First-principles data

## the gas-phase dissociation InH2(OEt)⁺ → InH(OEt)⁺ + H
ωB97M-V//ωB97X-D3(BJ) results
remark: not checked against measurements
dissociation energy at 0 K: 1.14 eV

## otherwise H-terminated 4H-SiC(0001) with bilayer steps, reaction N2(g) → N2* (addition to dangling bonds; one N atom bonds to each site) at an atom of a step's edge and the lower terrace's nearest (bare C and bare Si), 2.62 nm² surface cell
r2SCAN+rVV10 results
remark: not checked against measurements; one of the step's bonds has already formed
adsorption energy before reaction (negative if bound): -0.54 eV

## loss of one Br atom from adsorbed SiBr(CH3)3 to the W(110) surface, leaving Si(CH3)3* and Br*
harmonic transition-state theory on RPBE//rev-vdW-DF2 results
log10 of the forward rate constant in s⁻¹ (200 °C): 6.3
log10 of the forward rate constant in s⁻¹ (300 °C): 7.4
log10 of the forward rate constant in s⁻¹ (400 °C): 8.1
log10 of the backward rate constant in s⁻¹ (300 °C, per site at unit coverages): -0.6
log10 of the reaction probability per collision from the gas (300 °C): -9.9

## amorphous SiO2 surface with 4.1 OH groups per nm², band of the antisymmetric C-H stretch of CH3 bonded to N (the 3rd highest in wavenumber of 3 such; 2 modes per cell) at the reacting site after the step O-H* + O-Hf(C5H5)(NMe2)2* → (O)2Hf(C5H5)(NMe2)* + HNMe2 (earlier: HfCp(NMe2)3 binds at O-H and loses NMe2 as HNMe2), cell area 1.5 nm²
DFT-PBEsol results
remark: such values missed their lab check in r2SCAN+rVV10; one small patch, and a learned potential made the glass; the product may have lower forms
harmonic wavenumber (intensity-weighted mean): 2941 cm-1

## beta-Ga2O3 in C2/m, interstitial H, charge +1, no free-carrier scattering, 1e20 defects/cm³, averaged over directions
HSE06 (partly with r2SCAN force constants) + T-matrix and Boltzmann transport results
remark: the same calculation in r2SCAN missed its lab check on dopants that give free carriers; the defect's scattering is probably a little low
lattice thermal conductivity at 300 K (with only the defect's force-constant change, as if it had no mass): 15.4 W/(m K)

## C2(ads) → 2 C(ads) on Ir(211)
harmonic transition-state theory on optB88-vdW//rev-vdW-DF2 results
remark: the same calculation in rev-vdW-DF2 missed its lab check on barriers
log10 of the forward rate constant in s⁻¹ (200 °C): -1.9
log10 of the forward rate constant in s⁻¹ (300 °C): 0.7
log10 of the forward rate constant in s⁻¹ (400 °C): 2.6
log10 of the backward rate constant in s⁻¹ (300 °C, per site at unit coverages): 1.1

## one platinum atom replacing a host atom 1.9 Å beneath the (0001) face of ferromagnetic cobalt
r2SCAN+rVV10 on rescaled rev-vdW-DF2 geometries results
remark: the same calculation in rev-vdW-DF2 missed its lab check on pure metals
substitution energy (Pt taken from solid Pt, Co returned to ferromagnetic solid Co): -0.05 eV
segregation energy (from the like site 4.0 Å deep, negative if this site is favored): 0.15 eV

## gas-phase dissociative ionization e⁻ + La(tBu)Cl2 → La(tBu)Cl + Cl⁺ + 2 e⁻
r2SCAN-D4//ωB97X-D3(BJ) results
remark: not checked against measurements
thermochemical threshold energy at 0 K: 18.37 eV

## gaseous SiFBr3⁻, doublet, anion of: tribromofluorosilane
ωB97X-D3(BJ) results
lowest Hirshfeld spin population on one Br atom: 0.08
highest Hirshfeld spin population on one Br atom: 0.22

## aqueous Si-O scission with the H3PO4/H3O⁺ pair as the etchant (Si(OH)F2-OSiH3 cluster for SiO2), reactants plus 3 explicit H2O, preformed etchant complex conc. 1 M, associative mechanism
ωB97M-V/C-PCM//B3LYP-D4 results
remark: this method missed its lab check
Gibbs energy barrier at 25 °C (largest rise from the reactants or any minimum reached first): 69.4 kJ/mol
log10 of the Eyring rate per bond in s⁻¹ (25 °C, 1 mol/L of preassociated etchant): 0.6

## amorphous In-Zn mixed oxide with a molar In-to-Zn ratio of 1:3, H atom (neighbours Zn at 1.85 Å (which has 4 O), Zn at 1.98 Å (4 O), In at 2.35 Å (5 O); nearest O at 2.22 and 2.36 Å) with the most spin in its sphere at interstitial H (charge 0; as H on metal; nearest metals Zn at 1.8 Å, Zn at 2.0 Å, In at 2.3 Å, In at 3.0 Å and Zn at 3.1 Å)
HSE06 on r2SCAN geometries results
remark: a learned potential made the glass; the structure isn't a minimum in HSE06; this form is never the stable one in HSE06
isotropic ¹H hyperfine coupling: 945 MHz
principal ¹H hyperfine value (smallest in size): 941 MHz
principal ¹H hyperfine value (middle in size): 946 MHz
principal ¹H hyperfine value (largest in size): 950 MHz

## bare Mo(110), reaction AlEt3 → C6H14Al* + H* (by C-H scission; AlEt3 = triethylaluminium) at a full inhibitor layer of aniline (bound by aniline → C6H6N* + ½ H2; 2.6 per nm²), 1.54 nm² cell, gas at 10 Pa
transition-state theory on rev-vdW-DF2//r2SCAN+rVV10 results
remark: not checked against measurements; with estimated vibrations
log10 of the rate constant of the reaction from the adsorbed state in s⁻¹ (250 °C): -6.5